Task: estimate the DFT-r2SCAN result for the neutral Ir self-interstitial in disodium hexafluoroiridate (Na2IrF6) [P-31m, #162] (27-atom cell).
Answer: M_tot per cell 0.000 μ_B and maximum spin magnetic moment on a single atom 0.000 μ_B

Q: What does DFT-r2SCAN give for neutral La on the K site in KLaFe2O6 [P4/mmm, #123] (40-atom cell) (remark: doubtful)?
A: The M_tot per cell is 32.64 μ_B.